Computed values

Calculations on fluorite-type ScH<sub>2</sub> ((001) biaxial strain, ε<sub>∥</sub> = +3%, ε<sub>⊥</sub> = 0) with DFT (r2SCAN) yield an average nearest-neighbour interatomic distance of 2.107 Å, a distance from hydrogen to the closest atom in its first coordination shell of 2.107 Å and a d<sub>max</sub> from H to its first coordination shell of 2.107 Å.
Calculations on a freestanding sheet of WSSe (+2% equibiaxial in-plane strain) with DFT-PBE yield an average nearest-neighbour interatomic distance of 2.479 Å, a thickness d from the bottommost to the topmost atom of 3.206 Å, a distance from tungsten to the closest atom in its first coordination shell of 2.442 Å and a d<sub>max</sub> from W to its first coordination shell of 2.554 Å.
Calculations on monoclinic FeTaO<sub>2</sub>S<sub>2</sub> (#10) (at the lattice parameters of FeTaO<sub>2</sub>Se<sub>2</sub>) with DFT-PBEsol yield an average nearest-neighbour interatomic distance of 2.115 Å and a ⟨d<sub>NN</sub>⟩ (S site, 3-fold coordination) of 2.449 Å.
Calculations on trigonal Pb<sub>2</sub>GeSe<sub>3</sub> (#156) (ordered, space group P3m1, 33% unlike pairs) with DFT-PBEsol (remark: doubtful: the cells may differ in a second way, such as a distortion that only some of them made, so their differences needn't come from the stated change) yield an average nearest-neighbour interatomic distance of 2.915 Å.
Calculations on tetragonal PtPd (#141) ([001]–[110] shear strain: +3.6%) with DFT-PBE yield an average nearest-neighbour interatomic distance of 2.749 Å, a distance from platinum to the closest atom in its first coordination shell of 2.747 Å and a d<sub>max</sub> from Pt to its first coordination shell of 2.825 Å.
Calculations on LiFeN (P63mc) (+1.5% uniaxial strain along [0001], other dimensions held) with DFT-PBEsol yield an average nearest-neighbour interatomic distance of 1.919 Å, a distance from iron to the closest atom in its first coordination shell of 1.760 Å and a d<sub>max</sub> from Fe to its first coordination shell of 1.760 Å.
Calculations on orthorhombic In<sub>5</sub>AsSb<sub>4</sub> (#44) (at the lattice parameters of Ga<sub>5</sub>AsSb<sub>4</sub>) with DFT-PBE yield an average nearest-neighbour interatomic distance of 2.616 Å and a ⟨d<sub>NN</sub>⟩ (In site, 4-fold coordination) of 2.657 Å.
Calculations on a freestanding sheet of ScInNb<sub>2</sub>S<sub>4</sub>Se<sub>4</sub> (+4% equibiaxial in-plane strain) with DFT-PBE yield an average nearest-neighbour interatomic distance of 2.498 Å, a thickness d from the bottommost to the topmost atom of 3.046 Å, a distance from sulfur to the closest atom in its first coordination shell of 2.326 Å and a d<sub>max</sub> from S to its first coordination shell of 2.861 Å.